Simulation summary

the reaction N2H4* → NH2NH* + H* on Mo(321) precovered with 7.2 Cl per nm², 1.11 nm² cell / rev-vdW-DF2 / N-H distance in the transition state (breaking bond): 1.37 Å / magnitude of the transition state's imaginary frequency (rigid slab): 1231 cm-1 / net Bader charge on the adsorbate in the transition state: -0.30 e / zero-point correction to the forward barrier: -0.19 eV
rearrangement of adsorbed Ta(CH₃O)(NH₂) to adsorbed Ta(CH₃OH)(NH) on the N-terminated (101̄1) surface of ε-TaN / rev-vdW-DF2 / N-H distance in the transition state (breaking bond): 1.51 Å / O-H distance in the transition state (forming bond): 1.11 Å / magnitude of the transition state's imaginary frequency (rigid slab): 672 cm-1 / net Bader charge on the adsorbate in the transition state: 0.50 e / zero-point correction to the forward barrier: -0.13 eV
NH₃_ads + O_ads → NH₂_ads + OH_ads on mixed Al/Cu-terminated θ-CuAl₂(101) / rev-vdW-DF2 (remark: the surface itself rearranges) / N-H distance in the transition state (breaking bond): 1.47 Å / H-O distance in the transition state (forming bond): 1.13 Å / magnitude of the transition state's imaginary frequency (rigid slab): 287 cm-1 / net Bader charge on the adsorbate in the transition state: -1.77 e / zero-point correction to the forward barrier: -0.11 eV
CH₂NH₂* → CH₂NH* + H* on η2-CuAl(001) (Al/Cu-terminated, axis convention b < c < a) / rev-vdW-DF2 / N-H distance in the transition state (breaking bond): 1.71 Å / magnitude of the transition state's imaginary frequency (rigid slab): 846 cm-1 / net Bader charge on the adsorbate in the transition state: -1.59 e / zero-point correction to the forward barrier: -0.25 eV
bond scission of adsorbed NH₂ that gives NH* and H* on rhodium (100) / rev-vdW-DF2 / N-H distance in the transition state (breaking bond): 1.56 Å / magnitude of the transition state's imaginary frequency (rigid slab): 1015 cm-1 / net Bader charge on the adsorbate in the transition state: -0.44 e / zero-point correction to the forward barrier: -0.23 eV
decomposition of the NH adsorbate to H and N adatoms on aluminum-terminated Ni₂Al₃(101̄1) / rev-vdW-DF2 / N-H distance in the transition state (breaking bond): 1.46 Å / magnitude of the transition state's imaginary frequency (rigid slab): 1565 cm-1 / net Bader charge on the adsorbate in the transition state: -2.35 e / zero-point correction to the forward barrier: -0.18 eV
the reaction NH* + O* → OH* + N* on Pt(111) / rev-vdW-DF2 / N-H distance in the transition state (breaking bond): 1.23 Å / H-O distance in the transition state (forming bond): 1.35 Å / magnitude of the transition state's imaginary frequency (rigid slab): 1450 cm-1 / net Bader charge on the adsorbate in the transition state: -1.04 e / zero-point correction to the forward barrier: -0.14 eV
N₂H₄* + O* → NH₂NH* + OH* on Ru(101̄5) (8.9 O/nm² precoverage), lateral cell area: 1.35 nm² / rev-vdW-DF2 (remark: the layer rearranges into a higher form than its reference, and a lower one may exist; the search may have missed a lower arrangement of the layer) / N-H distance in the transition state (breaking bond): 1.40 Å / H-O distance in the transition state (forming bond): 1.14 Å / magnitude of the transition state's imaginary frequency (rigid slab): 584 cm-1 / net Bader charge on the adsorbate in the transition state: -0.51 e / zero-point correction to the forward barrier: -0.13 eV